DFT results

crystal & symmetry & system & functional & result \\
\hline
La$_2$PdSn & Amm2, #38 & - & DFT (r2SCAN) & absorption of a small sphere in water (400 to 700 nm) 19 μm²/μm³; absorption of a small sphere in water (700 to 1350 nm) 5.9 μm²/μm³ \\
Sr$_2$MgAl$_3$ & R$\bar{3}$m, #166 & - & DFT (r2SCAN) & nearest neighbours (Mg–Al) 2.98 Å; nearest neighbours (Sr–Al) 3.48 Å \\
Pd3AuGa4 & R3 & - & DFT (r2SCAN) & bulk modulus 138 GPa \\
TiPd6Al2 & C2/m & - & DFT (r2SCAN) & absorption of a small sphere in water (400 to 700 nm) 16 μm²/μm³; absorption of a small sphere in water (700 to 1350 nm) 4.4 μm²/μm³ \\
Ag$_7$ZnF$_{12}$ & R$\bar{3}$, #148 & - & DFT (r2SCAN) & Curie Weiss temperature 154 K \\
eldfellite (NaFe(SO$_4$)$_2$) & - & - & r2SCAN+U & mean Bader basin volume (Na) 9.0 Å³; mean Bader basin volume (Fe) 7.5 Å³; mean Bader basin volume (S) 3.5 Å³; mean Bader basin volume (O) 15.3 Å³ \\
Ni$_6$OF$_{11}$ & Pm, #6 & - & r2SCAN+U & energy above hull 35 meV/atom; density 4.81 g/cm³ \\
C$_{10}$H$_{11}$NTe & P$\bar{1}$, #2 & - & r2SCAN+rVV10 & energy above hull 292 meV/atom; cohesive energy 4.67 eV/atom; density 1.90 g/cm³; formation energy with spin-orbit coupling 0.117 eV/atom \\
Y$_2$Ni$_3$GaSn$_4$ & P$\bar{4}$m2, #115 & - & DFT (r2SCAN) & states at Fermi level with spin-orbit coupling 0.36 per eV per atom \\
AlCr$_5$Se$_8$ & F$\bar{4}$3m, #216 & - & r2SCAN with spin–orbit coupling & spin magnetisation 0.67 T \\
TlCu$_2$SeS$_2$ & Cc, #9 & - & hybrid DFT (HSE06) & computed band gap with spin-orbit coupling 0.00 eV \\
GdMnSbO$_6$ & P312, #149 & - & r2SCAN+U & mean electron effective mass 8.70 electron masses \\
Mg2Rh5InB2 & P4/mbm & - & DFT (r2SCAN) & unscreened plasma energy of free electrons 4.05 eV; least unscreened plasma energy over polarisations 3.20 eV; lowest plasmon 16.38 eV; sunlight absorbed by an opaque piece 44 %; daylight through a 10 nm film 27 %; width of hyperbolic range 0.00 eV \\
La$_2$YRh$_4$As$_3$ & P$\bar{4}$m2, #115 & - & DFT (r2SCAN) & bulk modulus 123 GPa \\
TaBe$_{12}$ & I4/mmm, #139 & - & DFT (r2SCAN) & interband ε2 (3 eV) 14; interband ε2 (5 eV) 12 \\
MgZrRhIr & F$\bar{4}$3m, #216 & 193Ir Mössbauer parameters & DFT (r2SCAN) & isomer shift against Ir metal (Ir) 0.84 mm/s; quadrupole splitting (Ir) 0.00 mm/s \\